Calculated properties

| compound | case | functional | remark | result |
|---|---|---|---|---|
| SiO₂(101) (α-cristobalite, 4.9 single silanols/nm²) | reaction In-O-H* + InMe3 → In-O-InMe2* + CH4 (next cycle's ligand exchange; following O-H* + InMe3 → O-InMe2* + CH4 and then O-InMe2* + H2O → O-InMe(OH)* + CH4 and then O-InMe(OH)* + H2O → O-In(OH)2* + CH4; the grafted In is bonded to one O and one OH of the surface), 1.63 nm² cell | HSE06-D3(BJ)//r²SCAN+rVV10 | other bonds change too; the reference surface relaxed to a lower form; the starting fragment isn't quite the equation's | theoretical gap of the thin slab with its surface states (after the step, with any gaseous product gone) 4.79 eV; highest occupied level of the slab (after the step, with any gaseous product gone, relative to vacuum) -7.08 eV; lowest unoccupied level of the slab (after the step, with any gaseous product gone, relative to vacuum) -2.29 eV |
| hydroxylated monoclinic HfO₂(1̄11), with 2.3 terminal OH and 2.3 bridging OH per nm² | reaction O-H* + SiH3Cl → O-SiH3* + HCl (first ligand exchange), 1.31 nm² cell | HSE06-D3(BJ)//r²SCAN+rVV10 | - | theoretical gap of the thin slab with its surface states (before the step) 5.93 eV; highest occupied level of the slab (before the step, relative to vacuum) -7.75 eV; lowest unoccupied level of the slab (before the step, relative to vacuum) -1.82 eV |
| Ge(111) with a single hydrogen atom chemisorbed on each first-layer germanium atom | etch step (*Ge)2Ge(OH)2 + H2O(g) + H2O(g) → (*Ge)Ge(OH)3 + *GeH + H2O(g) (H2O breaking the Ge-Ge back bond, with a second H2O as the proton's relay; once the site has reacted with 1 H2O), 1.25 nm² cell | r²SCAN+rVV10 | its k-points omit Γ, so the gap may be too wide | theoretical gap of the thin slab with its surface states (before the step) 1.55 eV; theoretical gap of the thin slab with its surface states (at the transition state) 1.35 eV; theoretical gap of the thin slab with its surface states (after the step, with any gaseous product gone) 1.50 eV |
| Si(100)-(2×1), with one H on each dimer atom | etch step Br2(g) → Br (on a further Si and a further Si) + Br (on a further Si), with the surface's Si-Si parted (the first reaction of Br2 near the Si-Si back bond of (*Si)2SiBr2; once the site has reacted with 1 HBr), 1.18 nm² cell | HSE06-D3(BJ)//r²SCAN+rVV10 | its k-points omit Γ, so the gap may be too wide | theoretical gap of the thin slab with its surface states (before the step) 2.16 eV; highest occupied level of the slab (before the step, relative to vacuum) -5.67 eV; lowest unoccupied level of the slab (before the step, relative to vacuum) -3.51 eV; theoretical gap of the thin slab with its surface states (at the transition state) 1.54 eV; theoretical gap of the thin slab with its surface states (with the products adsorbed) 1.92 eV |
| Si0.5Ge0.5(100)-(2×1), with one F on each dimer atom | etch step (*Ge)(*Si)SiF2 + H(g) → (*Ge)SiHF2 + *Si• (H• breaking the Si-Si back bond; once the site has reacted with 1 F2), at a site with one Si that starts bonded to F at 1.59, F at 1.59, Si at 2.34 and Ge at 2.38 Å, whose 2.34 Å bond breaks, 1.22 nm² cell | r²SCAN+rVV10 | its k-points omit Γ, so the gap may be too wide; one random arrangement of the alloy | theoretical gap of the thin slab with its surface states (before the step) 1.48 eV; theoretical gap of the thin slab with its surface states (with the products adsorbed) 0.77 eV |